DFT results

DFT (PBEsol) run on NaGaSe2 (R-3m) finished: hole effective mass m_h* harmonically averaged over directions = 0.466 m_0, shear modulus (VRH average) = 27.16 GPa, isotropic Young's modulus in the Voigt–Reuss–Hill (VRH) scheme = 68.44 GPa, elastic constant C11 = 95.78 GPa, elastic constant C12 = 39.18 GPa
optB88-vdW run on cubic ScRh₃C (Pm-3m, No. 221) finished: computed band gap = 0.00 eV
MS-B86bl run on In2GaAlN4 (P-42m), -2% biaxial strain in the (001) plane finished: average volume per atom = 13.1 Å3/atom
SevenNet-l3i5 (machine-learned potential) run on monoclinic BaSrScSbO₆ (Cm, No. 8) finished: formation energy = -2.68 eV/atom
DFT (PBEsol) run on cubic Y₆Al₂N (Fm-3m, No. 225) finished: DOS within ~0.2 eV of E_F = 0.685 states/eV per atom, shear modulus (VRH average) = 45.75 GPa, isotropic Young's modulus in the Voigt–Reuss–Hill (VRH) scheme = 111.6 GPa, elastic constant C11 = 118.5 GPa, elastic constant C12 = 40.41 GPa, elastic constant C44 = 50.84 GPa
r2SCAN meta-GGA run on tetragonal GaB₂N₂P (I-4m2, No. 119), under biaxial strain of +1.2% in the (001) plane (remark: without LO-TO splitting) finished: maximum zone-center phonon frequency (no LO-TO splitting) = 927 cm-1
DFT (PBEsol) run on hexagonal CsScS₂ (P6₃/mmc, No. 194), P = 3 GPa finished: average volume per atom = 23.5 Å3/atom
r2SCAN meta-GGA run on cubic Rb₆OTe₂ (Fm-3m, No. 225), with the lattice vectors of Cs₆OTe₂ (remark: without LO-TO splitting) finished: maximum zone-center phonon frequency (no LO-TO splitting) = 277 cm-1
DFT (PBEsol) run on orthorhombic Sc₃CuGaAl₂Ge₂ (Amm2, No. 38) finished: average volume per atom = 16.8 Å3/atom
DFT (PBEsol) run on monoclinic Ca₂HfVN₄ (P2/m, No. 10), with the lattice vectors of Ca₂HfTaN₄ (remark: doubtful: the cells may be in different spin or electronic states, so their differences needn't come from the stated change) finished: DOS within ~0.2 eV of E_F = 0.406 states/eV per atom
HSE06 hybrid DFT run on orthorhombic Zr₃MoSi₂ (Fmm2, No. 42) finished: average volume per atom = 17.7 Å3/atom
DFT (PBEsol) run on cubic ScRhSe (F-43m, No. 216) finished: minimum optical phonon frequency ω_min at the Γ point (imaginary modes negative) = 165.5 cm-1